First-principles data

Li4RhPdTl2 (P-4m2, No. 115)
functional: r2SCAN
unscreened free-electron (Drude) plasma energy: 5.62 eV
minimum Drude plasma frequency over polarization directions: 5.27 eV
lowest bulk plasmon energy: 11.36 eV
−ε_1/ε_2 at 633 nm: 1.0
solar absorptance α_s (opaque): 28 %
fraction of daylight transmitted by a 10-nm-thick film: 41 %

V12WGe3 (Pmmm)
functional: r2SCAN
unscreened free-electron (Drude) plasma energy: 2.25 eV
minimum Drude plasma frequency over polarization directions: 2.13 eV
lowest bulk plasmon energy: 21.30 eV
−ε_1/ε_2 at 633 nm: 0.11
solar absorptance α_s (opaque): 36 %
fraction of daylight transmitted by a 10-nm-thick film: 16 %

Nb12PdIn3 (Pmmm, No. 47)
functional: r2SCAN
unscreened free-electron (Drude) plasma energy: 2.67 eV
minimum Drude plasma frequency over polarization directions: 2.04 eV
lowest bulk plasmon energy: 18.82 eV
−ε_1/ε_2 at 633 nm: 0.27
solar absorptance α_s (opaque): 35 %
fraction of daylight transmitted by a 10-nm-thick film: 18 %

SrNi2P (R-3m, No. 166)
functional: r2SCAN
unscreened free-electron (Drude) plasma energy: 4.98 eV
minimum Drude plasma frequency over polarization directions: 1.12 eV
lowest bulk plasmon energy: 13.64 eV
solar absorptance α_s (opaque): 45 %
fraction of daylight transmitted by a 10-nm-thick film: 40 %
bandwidth of hyperbolic dispersion: 0.97 eV